First-principles data

Crystal; Space group; Case; Method; Remark; Result; lab value
CuAuLa2Se4; #28; -3.6% biaxial strain parallel to (001); MACE-MPA-0 (machine-learned potential); -; atomic volume 24.3 Å3/atom; -
GaInAsSb; #160; +1.2% biaxial strain parallel to (0001); MACE-MPA-0 (machine-learned potential); without LO-TO splitting; top zone-centre optical mode 201 cm^-1; -
PbVS2; #194; -3% biaxial strain parallel to (11-20); r2SCAN; -; "a 3.217 angstrom; unit-cell parameter c 16.84 angstrom; volumetric mass density 6.933 g/cm3; average nearest-neighbor distance ⟨dNN⟩ 2.444 angstrom; distance from lead to the closest atom in its first coordination shell 2.810 angstrom; longest Pb–neighbour distance in the first coordination sphere 3.330 angstrom"; -
In6P3As2Sb; P-4m2; -; PBEsol; -; atomic volume 27.6 Å3/atom; -
B1 lead telluride; -; uniaxial [001] strain of -2%; PBE; doubtful; "average high-frequency dielectric constant 27.10; polarization-averaged long-wavelength refractive index 5.206"; unstrained PbTe (Fm-3m): electronic permittivity = 33 (approximate value), refractive index = 5.63 (long-wavelength electronic limit)
PbGeBr4; C2/m; on the lattice of PbGeCl4; PBE; doubtful; electron band mass 0.37 mₑ; -
In2GaAlO6; Cm; +2% biaxial strain in the (001) plane, other dimensions held; PBE0@PBE; -; calculated VBM–CBM gap 3.55 eV; -
MoWSe6; #4; -; PBEsol; -; near-Fermi-level density of states (DOS, window half-width ≈ 0.4 eV) 0.417 states/eV per atom; -
In6La; #125; uniaxial [100] strain of +3%, laterally clamped; PBEsol; -; "average nearest-neighbor distance ⟨dNN⟩ 2.941 angstrom; distance from indium to the closest atom in its first coordination shell 2.757 angstrom; longest In–neighbour distance in the first coordination sphere 3.542 angstrom"; -
MnMgTe2; #115; uniaxial [001] strain of +2.4%; PBE; -; atomic volume 32.8 Å3/atom; -
Bi2Sb4Te9; -; sheet, -1% biaxial strain in its plane; PBE; -; "mh* (harmonic average over directions) 0.513 mₑ; total energy per atom referenced to zero strain 1.496 meV per atom; average in-plane stress σ2D (+ tensile, − compressive) -0.737 N/m"; -
HfTa6C7; #71; -; LDA; doubtful: it includes the strain energy of another functional's geometry; formation energy -0.79 eV per atom; -